| formula | symmetry | case | theory | remark | result |
|---|---|---|---|---|---|
| Mn4Si7 | P-4c2 | -0.8% uniaxial strain along [001] | PBEsol | without LO-TO splitting | ω_max(Γ) 544 1/cm |
| Al3B4N7 | R3m | - | LDA | - | calculated Eg (direct) 4.034 eV |